With r2SCAN meta-GGA, we obtain for Sc5Ni4In in P4/mmm a mean Bader basin volume (Sc) of 11.3 Å³, a mean Bader basin volume (Ni) of 20.8 Å³ and a mean Bader basin volume (In) of 29.7 Å³.
Calculations on Ta2PtS5 in Cmcm with r2SCAN+rVV10 yield a mean Bader basin volume (Pt) of 19.3 Å³, a mean Bader basin volume (Ta) of 11.7 Å³ and a mean Bader basin volume (S) of 24.3 Å³.
Calculations on InGaZrBr₆ in P3̄1c with r2SCAN+rVV10 yield a mean Bader basin volume (In) of 30.9 Å³, a mean Bader basin volume (Ga) of 22.7 Å³, a mean Bader basin volume (Zr) of 13.0 Å³ and a mean Bader basin volume (Br) of 39.1 Å³.
Calculations on SrIn6Sn2 in P4/mmm with r2SCAN meta-GGA yield a mean Bader basin volume (Sr) of 22.2 Å³, a mean Bader basin volume (In) of 27.3 Å³ and a mean Bader basin volume (Sn) of 36.5 Å³.
With r2SCAN meta-GGA, we obtain for CsCaScF₆ in Imma a mean Bader basin volume (Cs) of 42.8 Å³, a mean Bader basin volume (Ca) of 11.7 Å³, a mean Bader basin volume (Sc) of 8.0 Å³ and a mean Bader basin volume (F) of 17.9 Å³.
Calculations on La6Ir4Ag in Cmcm with r2SCAN meta-GGA yield a mean Bader basin volume (La) of 24.3 Å³, a mean Bader basin volume (Ir) of 32.2 Å³ and a mean Bader basin volume (Ag) of 37.8 Å³.
With r2SCAN meta-GGA, we obtain for HfNiPd in Amm2 a mean Bader basin volume (Hf) of 13.0 Å³, a mean Bader basin volume (Ni) of 14.5 Å³ and a mean Bader basin volume (Pd) of 18.4 Å³.
Calculations on C₃H₄KN₃O₄ in C2/m with r2SCAN+rVV10 yield a mean Bader basin volume (K) of 19.2 Å³, a mean Bader basin volume (C) of 4.0 Å³, a mean Bader basin volume (O) of 17.5 Å³, a mean Bader basin volume (N) of 13.9 Å³ and a mean Bader basin volume (H) of 2.0 Å³.
With r2SCAN meta-GGA, we obtain for RuOF₃ in P2₁2₁2₁ a mean Bader basin volume (Ru) of 9.6 Å³, a mean Bader basin volume (O) of 12.2 Å³ and a mean Bader basin volume (F) of 12.8 Å³.
With r2SCAN+rVV10, we obtain for Pd3P2Se6S2 in P-3m1 a mean Bader basin volume (Pd) of 19.2 Å³, a mean Bader basin volume (P) of 13.1 Å³, a mean Bader basin volume (Se) of 27.9 Å³ and a mean Bader basin volume (S) of 33.5 Å³.
With r2SCAN meta-GGA, we obtain for FePt₈Zn₂ in C2/m a mean Bader basin volume (Fe) of 9.6 Å³, a mean Bader basin volume (Pt) of 16.6 Å³ and a mean Bader basin volume (Zn) of 10.0 Å³.
Calculations on RbBaUI6 in P-31c with r2SCAN+U yield a mean Bader basin volume (Rb) of 32.0 Å³, a mean Bader basin volume (Ba) of 30.3 Å³, a mean Bader basin volume (U) of 24.5 Å³ and a mean Bader basin volume (I) of 59.9 Å³.
With r2SCAN+U, we obtain for CsMn₄O₈ in C2/m a mean Bader basin volume (Cs) of 37.3 Å³, a mean Bader basin volume (Mn) of 7.1 Å³ and a mean Bader basin volume (O) of 14.1 Å³.
Calculations on BaSrZnSe3 in Pnma with r2SCAN+rVV10 yield a mean Bader basin volume (Ba) of 27.3 Å³, a mean Bader basin volume (Sr) of 19.5 Å³, a mean Bader basin volume (Zn) of 14.3 Å³ and a mean Bader basin volume (Se) of 35.4 Å³.
Calculations on Cs₂AgSbBr₆ double perovskite with r2SCAN+rVV10 yield a mean Bader basin volume (Cs) of 40.2 Å³, a mean Bader basin volume (Ag) of 18.7 Å³, a mean Bader basin volume (Sb) of 20.0 Å³ and a mean Bader basin volume (Br) of 37.6 Å³.
With r2SCAN meta-GGA, we obtain for Hf₅AgSn₃ in P6₃/mcm a mean Bader basin volume (Hf) of 16.9 Å³, a mean Bader basin volume (Ag) of 21.2 Å³ and a mean Bader basin volume (Sn) of 27.8 Å³.
With r2SCAN meta-GGA, we obtain for fergusonite LuNbO4 in C2/c a mean Bader basin volume (Lu) of 11.3 Å³, a mean Bader basin volume (Nb) of 9.5 Å³ and a mean Bader basin volume (O) of 12.6 Å³.
With r2SCAN meta-GGA, we obtain for Y5Ga2B8 in P4/mbm a mean Bader basin volume (Y) of 15.2 Å³, a mean Bader basin volume (Ga) of 28.3 Å³ and a mean Bader basin volume (B) of 10.5 Å³.
Calculations on Sr3Sb4S9 in Pna21 with r2SCAN+rVV10 yield a mean Bader basin volume (Sr) of 18.5 Å³, a mean Bader basin volume (Sb) of 21.9 Å³ and a mean Bader basin volume (S) of 28.6 Å³.
With r2SCAN meta-GGA, we obtain for Sr₆CuAu in P3̄1c a mean Bader basin volume (Sr) of 37.8 Å³, a mean Bader basin volume (Cu) of 65.7 Å³ and a mean Bader basin volume (Au) of 68.4 Å³.
Calculations on Ca₃Cu₃Ga in C2/m with r2SCAN meta-GGA yield a mean Bader basin volume (Ca) of 15.7 Å³, a mean Bader basin volume (Cu) of 27.8 Å³ and a mean Bader basin volume (Ga) of 23.0 Å³.
With r2SCAN meta-GGA, we obtain for Ca₃Ga₂Sn₄ in C2/m a mean Bader basin volume (Ca) of 15.8 Å³, a mean Bader basin volume (Ga) of 22.7 Å³ and a mean Bader basin volume (Sn) of 37.6 Å³.
Calculations on PaSiO₄ in I4₁/amd with r2SCAN meta-GGA yield a mean Bader basin volume (Pa) of 16.3 Å³, a mean Bader basin volume (Si) of 2.8 Å³ and a mean Bader basin volume (O) of 14.8 Å³.
With r2SCAN meta-GGA, we obtain for Sc₂ZrIr₃ in Cmmm a mean Bader basin volume (Sc) of 9.6 Å³, a mean Bader basin volume (Zr) of 12.2 Å³ and a mean Bader basin volume (Ir) of 23.6 Å³.
With r2SCAN+rVV10, we obtain for MgHg₂Te₃ in Cc a mean Bader basin volume (Mg) of 7.7 Å³, a mean Bader basin volume (Hg) of 29.8 Å³ and a mean Bader basin volume (Te) of 46.1 Å³.
With r2SCAN meta-GGA, we obtain for La2Pt9In in Cmmm a mean Bader basin volume (La) of 20.4 Å³, a mean Bader basin volume (Pt) of 19.2 Å³ and a mean Bader basin volume (In) of 15.9 Å³.
Calculations on IrBe₂ in Cmcm with r2SCAN meta-GGA yield a mean Bader basin volume (Ir) of 26.2 Å³ and a mean Bader basin volume (Be) of 2.0 Å³.
With r2SCAN meta-GGA, we obtain for Ta₃Nb₃Sb₂ in Pmm2 a mean Bader basin volume (Ta) of 17.4 Å³, a mean Bader basin volume (Nb) of 16.4 Å³ and a mean Bader basin volume (Sb) of 22.7 Å³.
With r2SCAN+rVV10, we obtain for Cs2SiP2 in Ibam a mean Bader basin volume (Cs) of 38.8 Å³, a mean Bader basin volume (Si) of 9.2 Å³ and a mean Bader basin volume (P) of 37.4 Å³.
Calculations on Fe₂Rh₃Cu in P4/mmm with r2SCAN meta-GGA yield a mean Bader basin volume (Fe) of 10.1 Å³, a mean Bader basin volume (Rh) of 16.0 Å³ and a mean Bader basin volume (Cu) of 10.8 Å³.
With r2SCAN meta-GGA, we obtain for Sc₄CoZn in F4̄3m a mean Bader basin volume (Sc) of 14.5 Å³, a mean Bader basin volume (Co) of 29.1 Å³ and a mean Bader basin volume (Zn) of 26.4 Å³.
Calculations on Bi₂Te₃ in R3̄c with r2SCAN+rVV10 yield a mean Bader basin volume (Bi) of 27.4 Å³ and a mean Bader basin volume (Te) of 44.4 Å³.